ordered Cs3.5Rb0.5AsI in Pm was studied in r2SCAN, where its mean nearest-neighbour distance of Cs equals 3.575 Å and its mean nearest-neighbour distance of Rb equals 3.659 Å.